Computed values

compound & space group & case & functional & remark & result \\
\hline
Rh$_{3}$S$_{8}$ & R-3 & - & r2SCAN with the coupling to phonons & - & Sommerfeld coefficient γ (r2SCAN, SOC-corrected where applicable) 15.20 mJ/(mol K²) \\
CaMnO2 & R-3m & - & HSE06, on the structure from r2SCAN, of the electrons alone, at long wavelengths & - & birefringence Δn 0.022; real part of the refractive index 1.965 \\
Ni$_{7}$Ta$_{3}$ & P-1 & - & r2SCAN+rVV10 & - & K$_{0}$ 249 GPa \\
Na$_{2}$SnC$_{4}$O$_{8}$ & C2/c & temperature: 300, mass of: Sn, mass: 23.0 & Boltzmann equation in r2SCAN, with Sn's mass set to 23 & - & κ$_{l}$,avg (300 K, BTE, r2SCAN, mass of one element modified) 1.03 W/(m·K); largest eigenvalue of κ$_{lat}$ (r2SCAN, phonon BTE, T = 300 K, one element's mass altered) 1.32 W/(m·K); lattice thermal conductivity along the least conductive direction at 300 K (BTE, r2SCAN, one element's atomic mass modified) 0.83 W/(m·K); κ$_{L}$,max/κ$_{L}$,min at 300 K (r²SCAN, BTE, mass of one element modified) 1.59; κ$_{lat}$ (avg., isotopically pure, 300 K, r2SCAN-BTE, mass of one element modified) 1.03 W/(m·K); average frequency-normalised phonon broadening at 300 K from Boltzmann transport in r2SCAN with a modified mass for one element 7.35 % \\
CdAg$_{2}$SiSe$_{4}$ & I-4 & - & r2SCAN+rVV10 & - & magnetic moment 0.00 Bohr magnetons per atom \\
WO(PO4) & Pna21 & - & r2SCAN+U & - & maximum local magnetic moment 0.41 μB; saturation magnetisation μ_0M_s 0.12 T; magnetic energy difference ΔE = E$_{other}$ − E$_{FM}$ (lowest-energy other order) 1 meV per magnetic atom \\
Al$_{4}$GeO$_{8}$ & C2/m & - & r2SCAN meta-GGA & - & volume per atom 9.9 Å^3/atom \\
AlAu$_{2}$BS$_{4}$ & I-4 & - & the Bethe-Salpeter equation for an X-ray absorption spectrum (on r2SCAN's bands) & - & σ$_{abs}$ at the first S K-edge XAS peak (BSE) 0.29 Mb \\
CoTbSi$_{2}$ & Cmcm & - & r2SCAN meta-GGA & - & line resistivity at 8 nm linewidth and 300 K (square cross-section, r2SCAN with any spin-orbit coupling correction) 23.4 uOhm cm; Drude momentum relaxation time of electrons at 300 K in r2SCAN, with any spin-orbit coupling correction included 9.0 fs; r2SCAN Ziman electron-phonon resistivity at 77 K, SOC-corrected where applicable 3.64 uOhm cm; plasma frequency (r2SCAN, with any SOC correction) 4.68 eV; relative increase in electron-phonon resistivity with temperature at 300 K in r²SCAN (spin-orbit correction included, if any) 0.375 % per K; resistivity anisotropy ρ$_{max}$/ρ$_{min}$ (r2SCAN, with any spin-orbit correction) 4.88 \\
SnIn$_{2}$ZnP$_{4}$ & I-42m & - & derived from AMSET without the carriers' screening of phonons (r2SCAN's bands fitted to HSE06's, with spin-orbit coupling), and from the phonons' Boltzmann equation (r2SCAN) & - & figure of merit zT at 600 K and optimal electron doping, with κ$_{l}$ scaled from its 300 K value 0.0334 \\
Na2ZnIn3 & R-3m & - & r2SCAN, for the best-conducting or the mean polarisation & - & lowest plasmon energy for the most conductive or the average polarisation 10.68 eV \\
TaMg$_{2}$N$_{3}$ & Cmc2$_{1}$ & - & HSE06 with spin-orbit coupling, on the junction's k-mesh & - & theoretical SOC-included band gap of the junction's host crystal 4.13 eV \\
Ni$_{6}$ScGe$_{6}$ & P6/mmm & - & r2SCAN meta-GGA & - & magnetic moment 0.00 Bohr magnetons per atom \\
CdPt$_{2}$Mg$_{4}$ & R-3m & - & r2SCAN meta-GGA & - & elastic shear modulus 34 GPa; Young modulus 90 GPa \\
Zr$_{5}$Te$_{6}$ & P-3m1 & - & r2SCAN, for the best-conducting or the mean polarisation & above a zero of ε1 at 0.76 eV that is too damped to count & lowest plasmon energy for the most conductive or the average polarisation 17.66 eV \\
CdCo2O4 & Fd-3m & - & r2SCAN meta-GGA & - & mass per unit volume 6.73 g/cm³; energy relative to competing phases -10 meV/atom; cohesive energy E$_{c}$ 4.44 eV atom⁻¹ \\